First-principles data

[r²SCAN+rVV10] GaEt3 adsorbed on α-cristobalite SiO2(101) with 4.9 single silanols per nm², coverage 0.61 per nm², intact: shortest Ga-O bond length between adsorbate and surface = 2.21 angstrom, largest-magnitude change in Ga-C bond length on adsorption (signed) = 0.028 angstrom